DFT results

TaPt (#123) was studied in MS2, where its DOS within ~0.2 eV of EF equals 0.553 states/eV per atom and its Fermi-surface average of vF equals 6.232 10⁵ m/s.
WRuIrRh (#47) (in the WRuIrCo lattice) was studied in WC, where its DOS within ~0.2 eV of EF equals 0.447 states/eV per atom and its Fermi-surface average of vF equals 5.937 10⁵ m/s.
ScRh3 (#194) was studied in AM05, where its DOS within ~0.2 eV of EF equals 0.791 states/eV per atom.
Within r2SCAN, V2CGe (P63/mmc) (+1.12% shear strain between [1-100] and [11-20]) is found to have a DOS within ~0.2 eV of EF of 0.605 states/eV per atom, a strain energy of 0.418 meV atom⁻¹ and a shear component of the stress tensor of 1.019 GPa.